Computed values

Within Boltzmann equation in r2SCAN+rVV10, zinc-blende TeZn (temperature: 300) is found to have a lattice thermal conductivity (κ$_{xx}$ + κ$_{yy}$ + κ$_{zz}$)/3 at 300 K (r2SCAN, BTE) of 20.55 W m-1 K-1, a smallest eigenvalue of the κ$_L$ tensor at 300 K (r2SCAN-BTE) of 20.55 W m-1 K-1, a max/min LTC anisotropy at 300 K (DFT-r2SCAN + BTE) of 1.00, an average relative linewidth ⟨Γ/ω⟩ at 300 K from the r2SCAN phonon Boltzmann equation of 1.07 % and a r2SCAN BTE coherent share of κ$_{lat}$ at 300 K of 0.71 %. In the lab, it shows a thermal conductivity of 0.18 W/(cm K) (300 K, lattice part).
orthorhombic PSbSnZn [I2$_1$2$_1$2$_1$] (temperature: 300) was studied in Boltzmann equation in r2SCAN+rVV10, where its lattice thermal conductivity (κ$_{xx}$ + κ$_{yy}$ + κ$_{zz}$)/3 at 300 K (r2SCAN, BTE) equals 12.87 W m-1 K-1, its smallest principal value of the lattice thermal conductivity tensor at 300 K from r²SCAN with van der Waals interactions equals 10.86 W m-1 K-1, its ratio of the largest to the smallest principal lattice thermal conductivity at 300 K in r2SCAN with van der Waals interactions equals 1.33, its r2SCAN+vdW average phonon linewidth-to-frequency ratio at 300 K equals 0.7 % and its r2SCAN BTE coherent share of κ$_{lat}$ at 300 K equals 1.00 %.
Within Boltzmann equation in r2SCAN, GeMoO4 [C2/m] (temperature: 300) (remark: without scattering by electrons) is found to have a lattice thermal conductivity (κ$_{xx}$ + κ$_{yy}$ + κ$_{zz}$)/3 at 300 K (r2SCAN, BTE) of 30.66 W m-1 K-1, a smallest eigenvalue of the κ$_L$ tensor at 300 K (r2SCAN-BTE) of 25.31 W m-1 K-1 and a max/min LTC anisotropy at 300 K (DFT-r2SCAN + BTE) of 1.39.
Within Boltzmann equation in r2SCAN+rVV10, monoclinic ordered InSe$_{0.75}$S$_{0.25}$ [Cm] (temperature: 300) is found to have a lattice thermal conductivity (κ$_{xx}$ + κ$_{yy}$ + κ$_{zz}$)/3 at 300 K (r2SCAN, BTE) of 7.08 W m-1 K-1, a smallest eigenvalue of the κ$_L$ tensor at 300 K (r2SCAN-BTE) of 1.47 W m-1 K-1, a max/min LTC anisotropy at 300 K (DFT-r2SCAN + BTE) of 7.14, an average relative linewidth ⟨Γ/ω⟩ at 300 K from the r2SCAN phonon Boltzmann equation of 0.88 % and a r2SCAN BTE coherent share of κ$_{lat}$ at 300 K of 0.65 %.
Within Boltzmann equation in r2SCAN+rVV10, orthorhombic ordered Mg$_{0.8}$Zn$_{0.2}$Se [Cmc2$_1$] (temperature: 300) is found to have a lattice thermal conductivity (κ$_{xx}$ + κ$_{yy}$ + κ$_{zz}$)/3 at 300 K (r2SCAN, BTE) of 11.31 W m-1 K-1, a smallest eigenvalue of the κ$_L$ tensor at 300 K (r2SCAN-BTE) of 9.86 W m-1 K-1, a max/min LTC anisotropy at 300 K (DFT-r2SCAN + BTE) of 1.32, an average relative linewidth ⟨Γ/ω⟩ at 300 K from the r2SCAN phonon Boltzmann equation of 0.80 % and a r2SCAN BTE coherent share of κ$_{lat}$ at 300 K of 2.15 %.
MgZn2Te3 [Imm2] (temperature: 300) was studied in Boltzmann equation in r2SCAN, where its lattice thermal conductivity (κ$_{xx}$ + κ$_{yy}$ + κ$_{zz}$)/3 at 300 K (r2SCAN, BTE) equals 13.54 W m-1 K-1, its smallest eigenvalue of the κ$_L$ tensor at 300 K (r2SCAN-BTE) equals 13.09 W m-1 K-1, its max/min LTC anisotropy at 300 K (DFT-r2SCAN + BTE) equals 1.10, its mean relative phonon linewidth at 300 K (r2SCAN) equals 1.0 % and its r2SCAN BTE coherent share of κ$_{lat}$ at 300 K equals 0.57 %.
Within Boltzmann equation in r2SCAN+rVV10, ScInTe3 [R3m] (temperature: 300) is found to have a lattice thermal conductivity (κ$_{xx}$ + κ$_{yy}$ + κ$_{zz}$)/3 at 300 K (r2SCAN, BTE) of 4.14 W m-1 K-1, a smallest eigenvalue of the κ$_L$ tensor at 300 K (r2SCAN-BTE) of 1.28 W m-1 K-1, a max/min LTC anisotropy at 300 K (DFT-r2SCAN + BTE) of 4.35, an average relative linewidth ⟨Γ/ω⟩ at 300 K from the r2SCAN phonon Boltzmann equation of 1.25 % and a r2SCAN BTE coherent share of κ$_{lat}$ at 300 K of 1.01 %.
Within Boltzmann equation in r2SCAN, rhombohedral Al$_2$CN$_2$Ti$_5$ [R3m] (temperature: 300, grain: 20) (remark: without scattering by electrons; metallic, and in good metals electrons carry most of the heat; the lattice part leaves out scattering by electrons, so may be too high) is found to have a lattice thermal conductivity (κ$_{xx}$ + κ$_{yy}$ + κ$_{zz}$)/3 at 300 K (r2SCAN, BTE) of 30.74 W m-1 K-1, a smallest eigenvalue of the κ$_L$ tensor at 300 K (r2SCAN-BTE) of 14.96 W m-1 K-1, a max/min LTC anisotropy at 300 K (DFT-r2SCAN + BTE) of 2.58 and a r²SCAN κ$_l$,avg at T = 300 K and grain size d = 20 nm of 9.91 W m-1 K-1.
Within Boltzmann equation in r2SCAN, orthorhombic B$_6$CHf$_7$N$_2$ [Cmmm] (remark: without scattering by electrons; metallic, and in good metals electrons carry most of the heat; the lattice part leaves out scattering by electrons, so may be too high) is found to have a lattice thermal conductivity (κ$_{xx}$ + κ$_{yy}$ + κ$_{zz}$)/3 at 300 K (r2SCAN, BTE) of 23.63 W m-1 K-1.
Within Boltzmann equation in r2SCAN+rVV10, orthorhombic Pb$_3$SnTe$_4$ [Cmmm] (temperature: 300) is found to have a lattice thermal conductivity (κ$_{xx}$ + κ$_{yy}$ + κ$_{zz}$)/3 at 300 K (r2SCAN, BTE) of 1.05 W m-1 K-1, a smallest eigenvalue of the κ$_L$ tensor at 300 K (r2SCAN-BTE) of 1.00 W m-1 K-1, a max/min LTC anisotropy at 300 K (DFT-r2SCAN + BTE) of 1.12, an average relative linewidth ⟨Γ/ω⟩ at 300 K from the r2SCAN phonon Boltzmann equation of 7.70 % and a r2SCAN BTE coherent share of κ$_{lat}$ at 300 K of 26.28 %.
monoclinic O$_8$SnZr$_3$ [P2] (temperature: 300) was studied in Boltzmann equation in r2SCAN, where its lattice thermal conductivity (κ$_{xx}$ + κ$_{yy}$ + κ$_{zz}$)/3 at 300 K (r2SCAN, BTE) equals 7.56 W m-1 K-1, its lowest directional κ$_L$ at 300 K (r2SCAN) equals 5.57 W m-1 K-1, its max/min LTC anisotropy at 300 K (DFT-r2SCAN + BTE) equals 1.63, its average relative linewidth ⟨Γ/ω⟩ at 300 K from the r2SCAN phonon Boltzmann equation equals 1.72 % and its r2SCAN BTE coherent share of κ$_{lat}$ at 300 K equals 5.69 %.
Within Boltzmann equation in r2SCAN, tetragonal ordered Mg$_{0.5}$Cd$_{0.5}$Te [I$\bar{4}$2d] (temperature: 300) is found to have a lattice thermal conductivity (κ$_{xx}$ + κ$_{yy}$ + κ$_{zz}$)/3 at 300 K (r2SCAN, BTE) of 5.09 W m-1 K-1, a smallest eigenvalue of the κ$_L$ tensor at 300 K (r2SCAN-BTE) of 5.08 W m-1 K-1, a max/min LTC anisotropy at 300 K (DFT-r2SCAN + BTE) of 1.00, an average relative linewidth ⟨Γ/ω⟩ at 300 K from the r2SCAN phonon Boltzmann equation of 1.22 % and a r2SCAN BTE coherent share of κ$_{lat}$ at 300 K of 1.52 %.